{"formula": "N-for-S substitution in a freestanding 2H-phase MoS2 monolayer", "xc": "r2SCAN+rVV10", "remark": "not checked against measurements", "formation energy when neutral (from N2 gas and α-S) [eV]": 1.89}
{"formula": "Cu-for-Se substitution in a freestanding 2H-phase WSe2 monolayer", "xc": "HSE06", "remark": "a lower bound, as the guest's own compounds aren't counted; not checked against measurements", "formation energy when neutral (W-rich, with Cu from fcc Cu) [eV]": 2.54, "formation energy when neutral (Se-rich, with Cu from fcc Cu) [eV]": 3.51}